Calculated properties

Q: What does DFT (r2SCAN) give for a Zn atom (bonded to 3 O; 3.10 Å from the defect) at interstitial H (charge -1; as a hydroxyl; nearest metals Ga at 2.5 Å, In at 2.8 Å, Zn at 3.1 Å, Ga at 3.2 Å and Zn at 5.4 Å) in amorphous InGaZnO4 of low density (5.24 g/cm³) (remark: not checked against measurements; a learned potential made the glass; it may ionize in a larger cell; metals trap two of the electrons, and in HSE06 such forms are almost never as stable as charge +1; includes a lasting rearrangement of the glass; without the cell's charged background, about 0.2 eV higher per unit of positive charge; with the core hole its sign may differ)?
A: The initial-state zinc 1s core-electron binding energy minus its mean value in the film without defects is 0.12 eV and the initial-state Zn 1s core-level shift (CLS) from the same atom's binding energy in the pristine structure is -0.67 eV.